Calculated properties

trigonal Cd1 Mg8 Ni3 Sb3 Te6 in P3m1, #156 | r2SCAN | enthalpy of formation: -0.70 eV atom⁻¹